EAM (force field) gives a (100)-oriented WMo surface (space group P4/nmm) (11.1 Å thick film) a surface energy of 2.37 J/m².
rev-vdW-DF2 gives a (100)-oriented SrAg₂GeSi surface (space group I4mm) (6.6 Å thick film) (remark: doubtful: it includes the strain energy of another functional's geometry) a surface energy of 1.08 J/m².
PET-MAD-S 1.6 (machine-learned potential) gives the (100) surface of PdAuAg (space group C2) (4.6 Å film) a surface energy of 1.10 J/m².
MS0 predicts that a (100)-oriented PdAu₄Ag₄ surface (space group I4/mmm) (8.6 Å thick film) (remark: doubtful: it includes the strain energy of another functional's geometry) has a surface energy of 1.23 J/m².